Calculated properties

With vdW-DF3-opt1, we obtain for tetragonal Hf2TaCN2 (I4mm) (in the Hf2ZrCN2 lattice) a theoretical band gap Eg of 0.0 eV.
Calculations on triclinic H2GaCl5 (P1) with rVV10 yield a wavenumber of the lowest-lying optical phonon at the Brillouin zone centre (negative if imaginary) of 49.84 cm^-1.
With BEEF-vdW, we obtain for orthorhombic ordered WSi0.5Ge0.5 (Pmmm) (in the Ti2SiGe lattice) a density of states N(E) averaged over approximately EF ± 0.2 eV of 0.791 states/eV per atom, a mean carrier speed at the Fermi energy of 5.118 10⁵ m/s, a Drude ħω_p (rms average over x, y and z) of 7.693 eV and a direction-averaged resistivity scaling figure of merit (ρ0λ) of 5.733 10⁻¹⁶ Ω m².
With HSE, we obtain for tetragonal Sc2S (I4/mmm) an average volume per atom of 18 Å^3/atom.
With SevenNet-0+D3(BJ) (machine-learned potential), we obtain for LiAlS2O8 (C2/m) a bulk modulus B0 of 57 GPa.
With GGA-PBEsol, we obtain for monoclinic Sc4S2TeSeH4 (C2/m) a conduction-band effective mass of 0.25 m₀.
Calculations on hexagonal ordered W0.75Mo0.25C (P-6m2) with GGA-PBEsol yield an average volume per atom of 10 Å^3/atom.
With r²SCAN, we obtain for rhombohedral PdPt2As2 (R-3m) (in the PdPt2Sb2 lattice) a density of states N(E) averaged over approximately EF ± 0.2 eV of 0.428 states/eV per atom.